Calculated properties

| Formula | Symmetry | System | Functional | Remark | Result |
|---|---|---|---|---|---|
| kesterite CZTSe | I-4 | Nb substituting for Cu (NbCu) (site 1 of 2), 1/10 substitution | HSE06 | doubtful: it includes the strain energy of another functional's geometry | substitutional energy 1.9 eV |
| MnPt3Sb8 | R-3 | neutral H interstitial, 24-atom cell | N12 | not the ground state | near-Fermi-level density of states (DOS, window half-width ≈ 0.4 eV) 0.422 states/eV per atom; spin polarisation of the electronic states near the Fermi level -33.54 %; total spin magnetic moment of the cell 3.92 Bohr magnetons; maximum atom-resolved spin moment 2.432 Bohr magnetons |
| strontium dithionate | R3 | isolated sheet, 2-layer stack | r2SCAN+D3(BJ) | - | ionisation energy 8.3 eV |
| Ca$_{2}$Cu$_{2}$AsSb | P-6m2 | neutral As monovacancy (VAs), calculated in a cell of 24 atoms | r2SCAN | - | near-Fermi-level density of states (DOS, window half-width ≈ 0.4 eV) 0.181 states/eV per atom |
| W$_{4}$Ir$_{4}$MnCo$_{7}$ | Cm | far configuration | PET-OMat-S (machine-learned potential) | - | binding energy E$_{b}$ of the defect pair (negative for attraction) 0.005 eV |
| RuPtAl$_{4}$ | R-3m | neutral Ru-on-Al antisite (RuAl) (10-fold site), relative to the pure elements, supercell of 24 atoms | HSE06 | doubtful: it includes the strain energy of another functional's geometry | E$_{f}$ 1.8 eV |
| Al$_{21}$Si$_{2}$P$_{10}$As$_{9}$ | P1 | middle impurity pair | HSE06 | - | theoretical largest energy gap near the Fermi level 1.558 eV; theoretical HOMO-LUMO gap 0.000 eV |
| (100) RuFeIr$_{3}$ surface | C2/m | 9.7 Å thick film | PBEsol | - | average nearest-neighbour interatomic distance 2.549 Å; height difference between the highest and lowest nuclei in the film 8.789 Å; closest atom–atom distance 2.517 Å |
| CaMgLa4Se3S3 | P2/m | - | r2SCAN | - | E$_{f}$ -2.2 eV per atom |
| (001) tetragonal palladium(II) fluoride surface | - | 8.7 Å thick film | r2SCAN | - | near-Fermi-level density of states (DOS, window half-width ≈ 0.2 eV) 0.722 states/eV per atom |
| TaRu2RhAl2 | P4mm | - | LAK | - | near-Fermi-level density of states (DOS, window half-width ≈ 0.4 eV) 0.354 states/eV per atom |
| Sr$_{2}$PdCuAs$_{4}$ | Amm2 | - | vdW-DF3-opt1 | doubtful | near-Fermi-level density of states (DOS, window half-width ≈ 0.2 eV) 0.385 states/eV per atom |
| Ag$_{5}$Al$_{4}$ | I4/mmm | - | PBEsol+D3(BJ) | - | theoretical band gap 0.0 eV |
| TaTi2C3 | P-3m1 | - | HSE06 | - | near-Fermi-level density of states (DOS, window half-width ≈ 0.4 eV) 0.196 states/eV per atom |
| (001) ScAgTe$_{2}$ surface | P-42$_{1}$m | 4.6 Å thick film | HISS+SOC | - | electron affinity (EA) 3.8 eV |
| Mo2GaC MAX phase | P63/mmc | (10-10) surface, 5.3 Å film | r2SCAN | - | near-Fermi-level density of states (DOS, window half-width ≈ 0.2 eV) 0.980 states/eV per atom |